Computed values

| Crystal | Space group | Method | Surface energy γ [J/m2] |
|---|---|---|---|
| ZrMnO3 (01-15) surface | R3c, rhombohedral | r2SCAN+U | 1.47 |